DFT results

At the DFT (LDA) level, CsKTa2O6 (space group Fm-3m) (remark: doubtful: the cell and its end members may not have kept one structure) shows an energy of mixing from KTaO3 and CsTaO3 in the Pm-3m structure of 14.59 meV/atom. At the hybrid DFT (HSE06) level, RbCsTl2BrCl3 (space group Pm) shows a theoretical smallest direct gap of 4.303 eV. At the PET-OMat-S (machine-learned potential) level, V2CuC (space group R-3m) shows a formation energy of -0.3 eV/atom. According to AM05, LaZn2GaAl (space group Imm2) (remark: doubtful: it includes the strain energy of another functional's geometry) has a formation energy of -0.5 eV/atom. According to DFT-PBEsol, TiIrRhCu (space group F-43m) has a formation energy of -0.5 eV/atom. At the hybrid DFT (HSE06) level, LaVO4 (space group P2/c) (lattice fixed to that of LaTaO4) shows a theoretical smallest direct gap of 3.566 eV. According to DFT-PBEsol, Rb3P (space group P6/mmm) has a theoretical band gap of 0.0 eV. According to PET-OMat-S (machine-learned potential), Fe2P-type Pt2Ge (space group P-62m) has a formation energy of -0.3 eV/atom.